Within HSEsol, S substituting for O (next to 1 Ir) in La2IrO5 [I-4] (1 in 20) is found to have a density of states within about 0.4 eV of the Fermi energy of 0.004 states/eV per atom, a total magnetization of the cell of 0.000 μB and a highest spin moment of any atom of 1.367 μB.
An atomically thin sheet of ordered BiSbS0.5Te2.5 [#10] (thickness of 2 layers) was studied in HSE06+D3, where its electron effective mass equals 0.10 m_0.